Computed values

- 4H-carborundum, Ru at an interstitial site (Ru_i), 4H polytype, charge +1, spin 1/2, about Cs symmetry, nucleus: Si with 4 C at 1.86 to 1.93 Å and 1 Ru at 2.63 Å, 2.63 Å from the atom with the most spin: r²SCAN on HSE06 geometries (remark: the isotropic part lacks core polarization) isotropic HFCC of ²⁹Si -39.7 MHz, anisotropic ²⁹Si hyperfine constant b (A∥ = a + 2b) -1.38 MHz